La7Rh5 (Cm) | DFT-PBEsol | ω_ln 7.2 meV | intrinsic London penetration depth 104 nm | clean-limit coherence length 155 nm | relative spread of the superconducting gap Δ_k across the Fermi surface 37 % | λ⟨ω²⟩ 50 meV²
In1 Ni2 Sc4 Si4 (C2/m) | DFT-PBEsol | ω_ln 22.1 meV | λ⟨ω²⟩ 147 meV²
Al4 Ba1 Sm1 (F-43m) | DFT-PBEsol | ω_ln 14.0 meV | intrinsic London penetration depth 60 nm | clean-limit coherence length 524 nm | λ⟨ω²⟩ 166 meV²
La4P2Br3 (P-3m1) | DFT-PBEsol | ω_ln 12.4 meV | intrinsic London penetration depth 87 nm | clean-limit coherence length 1423 nm | λ⟨ω²⟩ 108 meV²
AcPd2Si2 (C2/c) | DFT-PBEsol | ω_ln 12.3 meV | intrinsic London penetration depth 66 nm | clean-limit coherence length 513 nm | λ⟨ω²⟩ 168 meV²
Ag1 Li5 (C2/m) | DFT-PBEsol | ω_ln 15.8 meV | intrinsic London penetration depth 41 nm | clean-limit coherence length 3646 nm | λ⟨ω²⟩ 232 meV²
Ga1 Ge5 Ni1 Y2 (Amm2) | DFT-PBEsol | ω_ln 14.3 meV | intrinsic London penetration depth 57 nm | clean-limit coherence length 492 nm | relative spread of the superconducting gap Δ_k across the Fermi surface 46 % | λ⟨ω²⟩ 140 meV²
Ge1 Pd1 Sc1 (P-62m) | DFT-PBEsol | ω_ln 13.4 meV | intrinsic London penetration depth 67 nm | clean-limit coherence length 202 nm | relative spread of the superconducting gap Δ_k across the Fermi surface 33 % | λ⟨ω²⟩ 157 meV²
La6In2O (Fm-3m) | DFT-PBEsol | ω_ln 6.1 meV | intrinsic London penetration depth 111 nm | clean-limit coherence length 26 nm | relative spread of the superconducting gap Δ_k across the Fermi surface 39 % | λ⟨ω²⟩ 123 meV²
In1 Sb4 Te7 (P-3m1) | DFT-PBEsol | ω_ln 8.0 meV | intrinsic London penetration depth 131 nm | clean-limit coherence length 231 nm | relative spread of the superconducting gap Δ_k across the Fermi surface 27 % | λ⟨ω²⟩ 54 meV²
Ge2 La1 Pd1 Rh1 (P4/nmm) | DFT-PBEsol | ω_ln 9.2 meV | intrinsic London penetration depth 59 nm | clean-limit coherence length 110 nm | relative spread of the superconducting gap Δ_k across the Fermi surface 26 % | λ⟨ω²⟩ 124 meV²
V5C2 (P-1) | DFT-PBEsol | ω_ln 25.8 meV | intrinsic London penetration depth 106 nm | clean-limit coherence length 808 nm | λ⟨ω²⟩ 419 meV²
pyrite-type copper disulfide | DFT-PBEsol | ω_ln 19.2 meV | intrinsic London penetration depth 55 nm | clean-limit coherence length 358 nm | relative spread of the superconducting gap Δ_k across the Fermi surface 29 % | λ⟨ω²⟩ 287 meV²
C2 O1 Th3 (Immm) | DFT-PBEsol | ω_ln 26.0 meV | intrinsic London penetration depth 47 nm | clean-limit coherence length 289 nm | relative spread of the superconducting gap Δ_k across the Fermi surface 62 % | λ⟨ω²⟩ 555 meV²
C2 N3 Ti8 (R-3m), spin-orbit: if heavy | DFT-r2SCAN | ω_ln 33.2 meV | λ_ep⟨(ħω)²⟩ in r²SCAN, including any correction for spin–orbit coupling 541 meV²
C4 Ga1 Zr3 (Pm-3m) | DFT-PBEsol | ω_ln 17.5 meV | intrinsic London penetration depth 52 nm | clean-limit coherence length 167 nm | relative spread of the superconducting gap Δ_k across the Fermi surface 145 % | λ⟨ω²⟩ 564 meV²